First-principles data

We ran r2SCAN meta-GGA on HfB2 in P6/mmm (AlB2-type structure, in tension along [2-1-10], other stresses relaxed) (remark: not checked against measurements; approximate; only a few wavevectors were tested) and found that its Cauchy stress at the first lattice instability (elastic type) is 45.5 GPa and its critical engineering tensile strain ε_c for the first lattice instability is 10.9 %.